First-principles data

The (0 1 0) face of HfZrN2 [Pmmn] (4.5 Å film) was studied in PBEsol (remark: doubtful), where its density of states within about 0.2 eV of the Fermi level equals 0.302 states/eV per atom.

The (1 1 0) face of LaCoPdSb2 [P4/nmm] (9.0 Å film) was studied in HSE06, where its density of states within about 0.2 eV of the Fermi level equals 0.440 states/eV per atom.

Y2Sb [I4/mmm] was studied in HISS+SOC, where its density of states within about 0.2 eV of the Fermi level equals 0.822 states/eV per atom.

The (11-20) face of TaWN [P3m1] (7.6 Å film) was studied in r2SCAN, where its density of states within about 0.2 eV of the Fermi level equals 0.592 states/eV per atom.

The (100) surface of Nb8Sn [I4/mmm] (9.8 Å film) was studied in r²SCAN+SOC, where its density of states within about 0.2 eV of the Fermi level equals 1.138 states/eV per atom.

Within HSE06, the (0 0 1) face of TiGe [Cmcm] (12.8 Å film) is found to have a density of states within about 0.2 eV of the Fermi level of 0.312 states/eV per atom.

LaAgCuGe2 [I-4m2] was studied in vdW-DF3-opt2, where its density of states within about 0.2 eV of the Fermi level equals 0.273 states/eV per atom.

The (1 1 0) face of NbW4 [C2/m] (4.2 Å film) was studied in HSE06, where its density of states within about 0.2 eV of the Fermi level equals 0.656 states/eV per atom.

Within HSE06, the (10-10) surface of Cs2BiF6 [P-3m1] (5.6 Å film) (remark: doubtful: the average over energy may be far from the value at the Fermi level itself, and can even change the other way) is found to have a density of states within about 0.2 eV of the Fermi level of 0.524 states/eV per atom.

The (1 1 0) face of Mg3Y2Sc [P4/mmm] (7.8 Å film) was studied in r2SCAN, where its density of states within about 0.2 eV of the Fermi level equals 1.301 states/eV per atom.

SrIrNiSb2 [P4/nmm] was studied in HISS, where its density of states within about 0.2 eV of the Fermi level equals 0.350 states/eV per atom.

Ca4LaSe5 [I4/mmm] was studied in vdW-DF, where its density of states within about 0.2 eV of the Fermi level equals 0.179 states/eV per atom.